Calculated properties

With HSE06, we obtain for Cu3ScS3 (space group R-3) a calculated band gap of 2.10 eV. Experiment gives Cu3ScS3 (trigonal, P-3) a band gap of 1.86 eV (thermal gap from conductivity). With r2SCAN, we obtain for La2OSe2 (space group P-3m1, no. 164) a formation energy of -2.27 eV/atom. With r2SCAN, we obtain for ZrCrP (space group Pnma, no. 62) a density of 6.27 g/cm³, an energy above competing phases of 21 meV/atom, a cohesive energy of 5.20 eV/atom and a states at Fermi level of 0.26 per eV per atom. With PBE, we obtain for Rb3ReO2N2 (space group Pmn21) a formation energy of -1.03 eV/atom. With PBE, we obtain for Sc2RuAl (space group Fm-3m, no. 225) a density of 5.06 g/cm³, an energy above competing phases of 61 meV/atom, a cohesive energy of 5.12 eV/atom and a states at Fermi level of 0.57 per eV per atom. Calculations on Ta2Ru3Pd3 (space group Pmmm, no. 47) with r2SCAN yield a net magnetic moment of 0.00 μB/atom. With r2SCAN+rVV10, we obtain for Ag2LaAlS4 (space group I-42m, no. 121) a net magnetic moment of 0.00 μB/atom. Calculations on YPaBr8 (space group Cm, no. 8) with HSE06 yield a calculated band gap of 2.54 eV. Calculations on Cs6FeMo2O10 (space group P1) with r2SCAN yield a net magnetic moment of 0.00 μB/atom. With r2SCAN, we obtain for Lu2Zr3O9 (space group P1) an electronic permittivity of 4.54, a lowest optical vibration at Γ of 75 cm⁻¹ and a highest vibration at Γ, with the longitudinal shift of 713 cm⁻¹. With PBEsol, harmonic, we obtain for FrTlLu2Se4 (space group P2/m, no. 10) (element: Tl) a lowest optical phonon at Γ (negative if imaginary) by PBEsol of -26 cm⁻¹, a highest phonon at Γ without the LO shift by PBEsol of 174 cm⁻¹, a lowest phonon among the waves that double the cell (negative if imaginary) by PBEsol of -30 cm⁻¹, a most imaginary phonon (negative, or 0 if there is none) by PBEsol of -30 cm⁻¹ and a top of the phonon spectrum by PBEsol of 194 cm⁻¹. With r2SCAN linear response, we obtain for CsTi2ICl4 (space group C2/m, no. 12) (transition: Néel) a Curie-Weiss temperature by linear response of -299 K, a magnon bandwidth by linear response of 149 meV and a magnon speed by linear response of 63.6 km/s.